Computed values

Crystal, Case, Functional, Remark, Result
V_O–N complex near the a-Al₂O₃/a-InGaZnO₄ interface, 2.4 Å into the amorphous InGaZnO4 from interface 1, HISS, one site in one model; shallow levels aren't counted; includes a wider rearrangement of the stack; a more oxidized form may be more stable, "stable defect charge at EF − EV = 0, with EV that of a-InGaZnO₄ 5 e"
Mg-on-Ga substitutional defect near the amorphous HfO₂/amorphous InGaZnO₄ heterointerface, 3.1 Å into the amorphous InGaZnO4 from interface 1, hybrid DFT (HSE06), one site in one model; shallow levels aren't counted; includes a wider rearrangement of the stack, "stable defect charge at EF − EV = 0, with EV that of a-InGaZnO₄ 1 e; q(EF = E_CBM), a-InGaZnO₄ -1 e"
Cl interstitial near the amorphous SiO₂/amorphous InGaZnO₄ interface, "0.1 Å into the amorphous InGaZnO4 from interface 2, bonded to 1 O at charge +1, bonded to 1 In + 1 Si at charge -1", hybrid DFT (HSE06), one site in one model; shallow levels aren't counted, "stable defect charge at EF − EV = 0, with EV that of a-InGaZnO₄ 1 e; q(EF = E_CBM), a-InGaZnO₄ -1 e"